Simulation summary

We ran HSE06 on YPSe₃S (P1̄) and found that its calculated lowest direct bandgap is 2.43 eV and its calculated band gap including spin-orbit coupling is 2.34 eV.
When Rb₃GeS₃ (C2/m) is calculated with HSE06, the calculated lowest direct bandgap is 3.41 eV and the calculated band gap including spin-orbit coupling is 3.35 eV.
When KPbPSe₄ (P2₁/m) is calculated with r2SCAN+rVV10, the calculated lowest direct bandgap is 1.86 eV and the calculated band gap including spin-orbit coupling is 1.73 eV.
When Sr₂AgAuO₄ (C2/m) is calculated with HSE06, the calculated lowest direct bandgap is 2.88 eV, the calculated band gap including spin-orbit coupling is 2.63 eV and the calculated min. direct gap (incl. SOC) is 2.94 eV.
When Ruddlesden-Popper SrLa2Al2O7 (I4/mmm) is calculated with HSE06, the calculated lowest direct bandgap is 4.67 eV and the calculated band gap including spin-orbit coupling is 4.39 eV.
We ran HSE06 on Zn₂GaF₈ (P1̄) and found that its calculated lowest direct bandgap is 0.50 eV.
When Ra₃Yb₄O₉ (R32) is calculated with r2SCAN, the calculated lowest direct bandgap is 0.49 eV and the calculated band gap including spin-orbit coupling is 0.31 eV.
When (C₁₂H₁₀O₄N₂)Cl₂ (C2) is calculated with HSE06, the calculated lowest direct bandgap is 3.75 eV and the calculated band gap including spin-orbit coupling is 3.69 eV.